{"formula": "ZnCN₂", "sg": "I4̄2d, #122", "case": "(110)-oriented surface, 6.2 Å slab", "xc": "EV93", "remark": "doubtful: the cells may differ in a second way, such as a distortion that only some of them made, so their differences needn't come from the stated change", "electron affinity [eV]": 2.10}
{"formula": "SnAu₆Pd", "sg": "P6̄m2, #187", "case": "Pb_{Sn}, substitution level 1/6", "xc": "LDA", "density of states within about 0.4 eV of the Fermi level [states/eV per atom]": 0.325}
{"formula": "perovskite TaKO₃", "case": "Co_{Ta}, substitution level 1/8", "xc": "GGA-PBEsol", "remark": "doubtful: the moment doesn't fit the electron count, so bands are partly filled on this k-mesh", "net spin moment of the cell [μB]": 2.199, "largest spin moment on one atom [μB]": 1.245}
{"formula": "Al₃Ti₂", "sg": "P4/m, #83", "case": "(110)-oriented surface, 17.7 Å slab", "xc": "PET-OMat-S (machine-learned potential)", "surface energy [J/m2]": 2.11}
{"formula": "Ni2Zn2Ge", "sg": "P-3m1", "case": "(10-10) surface, 10.2 Å film", "xc": "r²SCAN", "density of states within about 0.2 eV of the Fermi level [states/eV per atom]": 0.409}
{"formula": "Sc₃GeN₂", "sg": "P6₃/mmc, #194", "case": "V_{Sc}⁰ (3-fold site), 36 atoms/cell", "xc": "GGA-PBEsol", "density of states within about 0.4 eV of the Fermi level [states/eV per atom]": 0.221}
{"formula": "tetragonal AlPt₃", "sg": "P4/mbm, #127", "case": "Zr_{Al}, substitution level 1/8", "xc": "r²SCAN", "density of states within about 0.4 eV of the Fermi level [states/eV per atom]": 0.538}
{"formula": "AgPbSeF", "sg": "P4/nmm", "case": "(100) surface, 6.1 Å film", "xc": "GGA-PBEsol", "surface energy [J/m2]": 0.53}